Calculated properties

## Rh3Ga2Al [P4/mmm]
DFT-r2SCAN results
magnitude of e²qQ/h at the Al site: 1.14 MHz
highest pure quadrupole resonance frequency of aluminum: 0.342 MHz

## Sc2Zn3Al [P63/mmc]
DFT-r2SCAN results
magnitude of e²qQ/h at the Zn site: 8.33 MHz
highest pure quadrupole resonance frequency of zinc: 2.50 MHz
principal EFG component Vzz at the Al site: 1.06 ×10²¹ V/m²
Al quadrupolar asymmetry parameter ηQ: 0.00
magnitude of e²qQ/h at the Al site: 3.76 MHz
highest pure quadrupole resonance frequency of aluminum: 1.13 MHz

## Nb2Co2Al [P4/mbm]
DFT-r2SCAN results
magnitude of e²qQ/h at the Co site: 71.6 MHz
highest pure quadrupole resonance frequency of cobalt: 15.3 MHz
principal EFG component Vzz at the Al site: 1.65 ×10²¹ V/m²
Al quadrupolar asymmetry parameter ηQ: 0.00
magnitude of e²qQ/h at the Al site: 5.85 MHz
highest pure quadrupole resonance frequency of aluminum: 1.76 MHz

## Co2NiPtN [P4/mmm]
DFT-r2SCAN results
magnitude of e²qQ/h at the Ni site: 3.48 MHz
highest pure quadrupole resonance frequency of nickel: 1.74 MHz
principal EFG component Vzz at the N site: 1.10 ×10²¹ V/m²
N quadrupolar asymmetry parameter ηQ: 0.00
magnitude of e²qQ/h at the N site: 0.542 MHz
highest pure quadrupole resonance frequency of nitrogen: 0.406 MHz

## Ca5Zn2Bi [I4/mcm]
DFT-r2SCAN results
magnitude of e²qQ/h at the Bi site: 82.4 MHz
highest pure quadrupole resonance frequency of bismuth: 13.7 MHz

## MgAg4Zn2Ga2 [C2/m]
DFT-r2SCAN results
magnitude of e²qQ/h at the Zn site: 3.74 MHz
highest pure quadrupole resonance frequency of zinc: 1.04 MHz
principal EFG component Vzz at the Ga site: 2.68 ×10²¹ V/m²
Ga quadrupolar asymmetry parameter ηQ: 0.25
magnitude of e²qQ/h at the Ga site: 11.1 MHz
highest pure quadrupole resonance frequency of gallium: 5.59 MHz

## Ca2LaSiN [P4/mmm]
DFT-r2SCAN results
magnitude of e²qQ/h at the La site: 139 MHz
highest pure quadrupole resonance frequency of lanthanum: 29.7 MHz
principal EFG component Vzz at the Si site: 0.66 ×10²¹ V/m²
Si quadrupolar asymmetry parameter ηQ: 0.00
principal EFG component Vzz at the N site: -2.02 ×10²¹ V/m²
N quadrupolar asymmetry parameter ηQ: 0.00

## BaNi3S3 [P63/m]
DFT-r2SCAN results
magnitude of e²qQ/h at the Ni site: 18.6 MHz
highest pure quadrupole resonance frequency of nickel: 9.55 MHz
principal EFG component Vzz at the S site: -6.69 ×10²¹ V/m²
S quadrupolar asymmetry parameter ηQ: 0.16
magnitude of e²qQ/h at the S site: 11.2 MHz
highest pure quadrupole resonance frequency of sulfur: 5.64 MHz

## LaInS2 [P63/mmc]
r²SCAN+rVV10 results
magnitude of e²qQ/h at the In site: 44.7 MHz
highest pure quadrupole resonance frequency of indium: 7.46 MHz
principal EFG component Vzz at the S site: 0.95 ×10²¹ V/m²
S quadrupolar asymmetry parameter ηQ: 0.00
magnitude of e²qQ/h at the S site: 1.60 MHz
highest pure quadrupole resonance frequency of sulfur: 0.798 MHz

## Ti6NS2 [C2/m]
DFT-r2SCAN results
magnitude of e²qQ/h at the S site: 4.39 MHz
highest pure quadrupole resonance frequency of sulfur: 2.20 MHz

## CaBiGaO4 [Cmcm]
DFT-r2SCAN results
magnitude of e²qQ/h at the Bi site: 305 MHz
highest pure quadrupole resonance frequency of bismuth: 49.3 MHz
principal EFG component Vzz at the Ga site: 9.08 ×10²¹ V/m²
Ga quadrupolar asymmetry parameter ηQ: 0.38
magnitude of e²qQ/h at the Ga site: 37.5 MHz
highest pure quadrupole resonance frequency of gallium: 19.2 MHz

## Sr3AlSbO7 [I4mm]
DFT-r2SCAN results
magnitude of e²qQ/h at the Sb site: 188 MHz
highest pure quadrupole resonance frequency of antimony: 56.3 MHz